formula; space group; system; functional; remark; result; measured
HfPdZn4 intermetallic; P4/mmm; (110) surface, film thickness 10.6 Å; DFT (r2SCAN); -; calculated band gap E_g 0.0 eV; -
lithium barium calcium phosphide Li2BaCaP2; P-3m1; -; hybrid DFT (HSE06); -; "calculated widest gap in the density of states around E_F 1.360 eV; calculated gap between the highest occupied and lowest unoccupied levels 1.360 eV"; -
TiCu2Al intermetallic; Fm-3m; (110) surface, film thickness 8.4 Å; DFT (r2SCAN); -; work function 4.6 eV; -
RuNiAl12 intermetallic; Amm2; neutral Al-site vacancy (next to 10 Al and 1 Ru), 42-atom simulation cell, with respect to the elemental phases; DFT (r2SCAN); -; E_f 0.0 eV; -
D019 MoIr3; -; Ag replacing Mo, 1 out of 6; DFT (r2SCAN); -; "lattice parameter along the a axis 5.511 Å; lattice constant c 4.421 Å; ⟨d⟩ from the doped site to its 12 NNs 2.782 Å; relative change in volume per atom 0.567 %"; -
yttrium tungsten oxide YWO4; Cmmm; (010) surface, film thickness 6.9 Å; hybrid DFT (HSE06); doubtful: it includes the strain energy of another functional's geometry; surface energy per unit area 0.6 J/m2; -
yttrium gold telluride Y5AuTe4; I4/m; (001) surface, film thickness 9.1 Å; hybrid DFT (HSE06); -; density of states within about 0.2 eV of the Fermi energy 0.488 states/eV per atom; -
palladium copper phosphide Pd7CuP2; I4/mmm; (100) surface, film thickness 3.9 Å; hybrid DFT (HSE06); doubtful; density of states within about 0.2 eV of the Fermi energy 0.159 states/eV per atom; -
B1 zinc monoxide; -; -; HISS; -; "calculated widest gap in the density of states around E_F 3.887 eV; calculated gap between the highest occupied and lowest unoccupied levels 3.887 eV"; ZnO (phase not stated): band gap = 3.37 eV (bulk literature value)
Zr2Ta2Se7S; P-3m1; dopant pair: middle; rVV10; doubtful: the cell, or its vacuum, may be too small for this result; pair association energy (negative favors association) 0.027 eV; -
CrGaSe3; Cc; Pb substituting for Cr, 1 in 6; DFT (LDA); -; "total spin magnetic moment of the cell 14 μ_B; max. atomic spin moment m_s 3.325 μ_B"; -
Au3TaSe3S; R3m; -; hybrid DFT (HSE06); -; volume 28 Å^3/atom; -